First-principles data

Within r2SCAN, SiTc$_3$ (space group Immm) is found to have a minimum swap energy ΔE$_{swap}$ over pairs of unlike atoms of 0.64 eV.
Within r2SCAN, Ba2AgScO4 (space group P4/mmm) is found to have a minimum swap energy ΔE$_{swap}$ over pairs of unlike atoms of 3.58 eV.
Fe$_7$Ge$_3$ (space group C2/m) was studied in r2SCAN, where its minimum swap energy ΔE$_{swap}$ over pairs of unlike atoms equals 0.65 eV.
AgCd$_2$InSe$_4$ (space group I$\bar{4}$2m) was studied in r²SCAN+rVV10, where its minimum swap energy ΔE$_{swap}$ over pairs of unlike atoms equals 0.24 eV.
Within r2SCAN, lithium zirconium nitride (Li$_2$ZrN$_2$) (space group P$\bar{3}$m1) is found to have a minimum swap energy ΔE$_{swap}$ over pairs of unlike atoms of 2.73 eV.
Fe5B3 (space group I4/mcm) was studied in r2SCAN (remark: another defect is cheaper), where its minimum swap energy ΔE$_{swap}$ over pairs of unlike atoms equals 3.70 eV.
ZnIn2GeN4 (space group Pc) (elements: metals) was studied in r2SCAN, where its minimum swap energy ΔE$_{swap}$ over pairs of unlike atoms equals 0.33 eV.
AgCdZr (space group P6$_3$/mmc) was studied in r2SCAN, where its minimum swap energy ΔE$_{swap}$ over pairs of unlike atoms equals 0.44 eV.
Within r2SCAN, AgHg2InS4 (space group Cm) is found to have a minimum swap energy ΔE$_{swap}$ over pairs of unlike atoms of -0.07 eV.
Fe$_2$Ge$_7$Y$_3$ (space group Cmmm) was studied in r2SCAN, where its minimum swap energy ΔE$_{swap}$ over pairs of unlike atoms equals 1.38 eV.
AgCd2GaS4 (space group Pmn21) was studied in r2SCAN, where its minimum swap energy ΔE$_{swap}$ over pairs of unlike atoms equals 0.29 eV.
Cu$_2$PbS$_4$Si (space group P3$_2$21) was studied in r2SCAN, where its minimum swap energy ΔE$_{swap}$ over pairs of unlike atoms equals 1.30 eV.
Co$_8$Ga (space group I4/mmm) was studied in r2SCAN, where its minimum swap energy ΔE$_{swap}$ over pairs of unlike atoms equals 0.16 eV.
Al$_9$As$_8$N (space group P1) was studied in r2SCAN, where its minimum swap energy ΔE$_{swap}$ over pairs of unlike atoms equals 3.75 eV.
AsNdTe (space group Pnma) was studied in r²SCAN+rVV10, where its minimum swap energy ΔE$_{swap}$ over pairs of unlike atoms equals 1.10 eV.
L10 iron palladium (space group P4/mmm) was studied in r2SCAN, where its minimum swap energy ΔE$_{swap}$ over pairs of unlike atoms equals 0.44 eV.